Calculated properties

r²SCAN+rVV10 gives Sn2Pd2S15 (P1, No. 1) a computed least direct gap of 1.04 eV.